Computed values

HSE06 predicts that tetragonal Mg₄O₅V (I4/m, #87) has a calculated minimum direct band gap of 3.25 eV, a mass density of 4.01 g/cm^3 and an energy above the lowest-energy combination of other phases of 8 meV atom⁻¹.
r2SCAN gives cubic LaPd₃S₄ (Pm3̄n, #223) a magnetic moment of 0.0 μB per atom.
r2SCAN+rVV10 gives orthorhombic ScSiW (Pnma, #62) an elongation of the crystal's equilibrium form of 1.03, a flatness of the equilibrium crystal habit of 1.12, an area fraction of the dominant facet family in the Wulff shape of 30 %, a Wulff-averaged surface energy of 2.465 J/m2, an energy of formation of a 5 nm nanocrystal of -0.252 eV/atom and an equilibrium crystal shape (ECS) sphericity Ψ of 0.95.
r2SCAN gives tetragonal Ca₇O₂Sb₂Sn (I4mm, #107) (spin polarisation off) an average volume per atom of 25 Å³ per atom.
vdW-DF3-opt2 gives TiGeTe4 (Cmc21) a mass density of 6.30 g/cm^3 and an energy above the lowest-energy combination of other phases of 16 meV atom⁻¹.
r2SCAN predicts that cubic AuCu₃₂Ga₁₅Sc₁₆ (Im3̄m, #229) (spin polarisation off) has a ΔHf of -0.4 eV/atom.
r2SCAN gives orthorhombic Cu₂S₂SnTe (Cmc2₁, #36) a G of 26 GPa and a Young's modulus of 69 GPa.
the study of adsorption in HSE06 (starting from r2SCAN's structures) predicts that the (111) surface of MgZrBi (P4/nmm) has a CO adsorption energy (HSE06) of -1.386 eV.
r2SCAN+rVV10 gives the (100) surface of SrAl2Te4 (I422) a surface energy of 0.3 J/m2.
r2SCAN+rVV10 gives a neutral vacant Se site (VSe) in tetragonal BiIn₂Se (I4₁/amd, #141) (Se-rich) a defect formation enthalpy ΔHf of 1.9 eV.
r2SCAN+rVV10 gives 1T-vanadium(IV) selenide (P3̄m1, #164) a mass density of 5.63 g/cm^3, an energy above the lowest-energy combination of other phases of 11 meV atom⁻¹, a cohesive energy per atom of 4.29 eV/atom and a total density of states (TDOS) at EF of 0.45 per eV per atom.
r2SCAN+rVV10 gives a neutral Cd vacancy in HgCd2S3 (Cc) (Cd-rich) a defect formation enthalpy ΔHf of 3.6 eV.